DFT results

When Ag3ZrBr7 [No. 8] is calculated with r2SCAN+rVV10 shifted to the HSE06 gap, the refractive index extrapolated to infinite wavelength is 2.09, the optical permittivity ε_opt is 4.36, the refractive index at 589 nm is 2.19, the double refraction at long wavelengths is 0.052, the birefringence value (Δn) at λ = 589 nm is 0.066 and the V-number is 13. We ran r2SCAN+U+rVV10 on RbCoSbCl6 [P312] and found that its magnetisation μ_0M is 0.13 T.